First-principles data

With r²SCAN, we obtain for Eu<sub>3</sub>BN<sub>2</sub>Cl<sub>3</sub> (No. 5) a density of 4.89 g/cm^3, an energy above the lowest-energy combination of other phases of 71 meV per atom and a cohesive energy per atom of 4.88 eV per atom.
Calculations on USeS (No. 129) with r²SCAN yield a density of 8.47 g/cm^3 and a cohesive energy per atom of 5.29 eV per atom.
With r²SCAN+rVV10, we obtain for Li<sub>2</sub>MnTe<sub>2</sub> (No. 72) a density of 4.50 g/cm^3, an energy above the lowest-energy combination of other phases of 37 meV per atom and a cohesive energy per atom of 3.23 eV per atom.
With r²SCAN+rVV10, we obtain for Lu<sub>5</sub>Si<sub>6</sub>O<sub>17</sub>I<sub>5</sub> (No. 69) a density of 5.25 g/cm^3, an energy above the lowest-energy combination of other phases of 37 meV per atom and a cohesive energy per atom of 6.24 eV per atom.
Calculations on C<sub>4</sub>H<sub>6</sub>S<sub>4</sub> (No. 2) with r²SCAN+rVV10 yield a density of 1.69 g/cm^3, an energy above the lowest-energy combination of other phases of 166 meV per atom and a cohesive energy per atom of 4.05 eV per atom.
With r²SCAN, we obtain for EuThRh<sub>2</sub>H<sub>6</sub> (No. 225) a density of 9.43 g/cm^3, an energy above the lowest-energy combination of other phases of 64 meV per atom, a cohesive energy per atom of 3.85 eV per atom and a DOS at the Fermi level of 0.31 per eV per atom.
With r²SCAN+rVV10, we obtain for NaYTeSe (P3m1) a density of 4.67 g/cm^3, an energy above the lowest-energy combination of other phases of 30 meV per atom and a cohesive energy per atom of 4.43 eV per atom.
Calculations on Ni<sub>2</sub>ZrS<sub>4</sub> (No. 12) with r²SCAN+rVV10 yield a density of 4.57 g/cm^3 and a cohesive energy per atom of 5.01 eV per atom.